HSEsol run on CeIn3 [Pm-3m, #221] finished: lattice constant a = 4.667 Å [expt.: a = 4.691 Å (AuCu3 type)]